Relaxed structures from a DFT study of these cases:
- solid C14H29BN2 (SMILES C#CB(N(C(C)C)C(C)C)N(C(C)C)C(C)C); molecular crystal
- gaseous C14H29BN2 (SMILES C#CB(N(C(C)C)C(C)C)N(C(C)C)C(C)C)

They can include metastable forms, forms that only their symmetry keeps from distorting, and reference structures, such as a clean host or a free molecule. Many lattices were held, and may come from another functional.

The crystal (C14H29BN2), relaxed in rev-vdW-DF2 with the lattice free:
{"group": "Pbca", "cell": {"a": 7.718, "b": 17.65, "c": 22.372}, "sites": [["B", "8c", 0.0647, 0.6735, 0.637], ["C", "8c", 0.009, 0.5049, 0.323], ["C", "8c", 0.0491, 0.5299, 0.6173], ["C", "8c", 0.0667, 0.681, 0.1484], ["C", "8c", 0.0697, 0.2073, 0.0978], ["C", "8c", 0.0864, 0.0417, 0.6634], ["C", "8c", 0.0914, 0.6781, 0.2162], ["C", "8c", 0.1023, 0.0364, 0.9266], ["C", "8c", 0.1066, 0.1698, 0.8264], ["C", "8c", 0.1123, 0.0646, 0.5526], ["C", "8c", 0.1184, 0.1598, 0.3702], ["C", "8c", 0.1645, 0.093, 0.615], ["C", "8c", 0.1896, 0.6906, 0.0228], ["C", "8c", 0.2371, 0.1651, 0.7959], ["C", "8c", 0.2401, 0.2402, 0.0737], ["H", "8c", 0.008, 0.7194, 0.2391], ["H", "8c", 0.0093, 0.2447, 0.1313], ["H", "8c", 0.024, 0.6985, 0.4387], ["H", "8c", 0.0293, 0.5672, 0.9525], ["H", "8c", 0.0527, 0.5637, 0.3304], ["H", "8c", 0.0557, 0.5397, 0.8416], ["H", "8c", 0.0568, 0.0569, 0.9704], ["H", "8c", 0.0578, 0.6212, 0.2331], ["H", "8c", 0.0636, 0.7118, 0.0071], ["H", "8c", 0.0913, 0.1518, 0.1192], ["H", "8c", 0.0977, 0.006, 0.2096], ["H", "8c", 0.1069, 0.1492, 0.622], ["H", "8c", 0.1167, 0.0637, 0.7082], ["H", "8c", 0.1171, 0.027, 0.8035], ["H", "8c", 0.1328, 0.1614, 0.4192], ["H", "8c", 0.135, 0.5168, 0.1602], ["H", "8c", 0.1407, 0.0109, 0.0973], ["H", "8c", 0.1481, 0.6609, 0.7689], ["H", "8c", 0.1482, 0.1018, 0.3549], ["H", "8c", 0.1509, 0.0052, 0.5455], ["H", "8c", 0.1513, 0.6363, 0.1301], ["H", "8c", 0.165, 0.5192, 0.433], ["H", "8c", 0.172, 0.0986, 0.5168], ["H", "8c", 0.1731, 0.631, 0.0365], ["H", "8c", 0.2005, 0.0763, 0.9098], ["H", "8c", 0.2139, 0.1986, 0.3506], ["H", "8c", 0.2141, 0.2041, 0.5539], ["H", "8c", 0.2192, 0.1914, 0.9849], ["H", "8c", 0.2271, 0.69, 0.2282], ["N", "8c", 0.1302, 0.7472, 0.6214], ["N", "8c", 0.1463, 0.6022, 0.6224]]}

A free molecule (1 B, 14 C, 29 H and 2 N atoms), relaxed in rev-vdW-DF2:
46
pbc="F F F"
H -2.27 0.265 3.913
H 2.708 0.038 1.914
H 1.286 0.191 2.98
H 2.662 1.308 3.169
H 1.245 3.411 2.787
H -0.2 2.367 2.758
H 0.115 3.483 1.411
H -0.368 3.084 -1.037
H 0.874 3.157 -2.32
H 1.301 3.589 -0.651
H 2.835 0.145 -1.167
H 3.212 1.851 -0.838
H 2.682 1.366 -2.459
H -3.007 -0.003 -1.399
H -3.23 0.036 0.37
H -4.144 -1.135 -0.614
H -1.482 -3.324 0.945
H -3.231 -3.179 0.636
H -2.425 -2.06 1.767
H -0.411 -0.428 -3.011
H -0.983 -2.112 -3.004
H 0.711 -1.762 -3.391
H 0.9 -3.146 0.12
H 1.387 -3.421 -1.577
H -0.295 -3.707 -1.083
H 2.252 2.248 0.934
H 0.429 0.842 -1.686
H -2.061 -2.27 -1.263
H 1.195 -1.031 -1.114
C -1.734 0.202 2.988
C -1.124 0.131 1.937
B -0.346 0.04 0.597
N 0.704 0.998 0.354
N -0.716 -0.997 -0.334
C 2.055 0.756 2.433
C 0.589 2.808 2.138
C 0.694 2.904 -1.263
C 2.53 1.18 -1.384
C -3.173 -0.625 -0.506
C -2.307 -2.608 0.824
C -0.132 -1.46 -2.749
C 0.577 -3.052 -0.928
C 1.419 1.725 1.432
C 1.06 1.433 -1.01
C -2.047 -1.652 -0.35
C 0.262 -1.587 -1.269
